First-principles data

r2SCAN+rVV10 predicts that the (111) surface of Cs2P3 (space group Fmmm) (ending in Cs over P, Cs and P) has an outward relaxation of surface Cs atoms relative to the slab center of 0.00 Å.
HSE06 gives C_{i} in rhombohedral Al4C3 (space group #166) an acceptor ionization energy (-/0) of 1.34 eV, a (-/0) defect level below the bottom of the conduction band of 0.81 eV, a (2-/-) defect level above the top of the valence band of 1.53 eV and a (2-/-) defect level below the bottom of the conduction band of 0.63 eV.